Calculated properties

- monoclinic Y2Hf2N3 (#12): r²SCAN shear modulus 114 GPa, Young's modulus 278 GPa
- cubic Ca2Al3O6 (#217): HSE06 volume 16.5 Å³/atom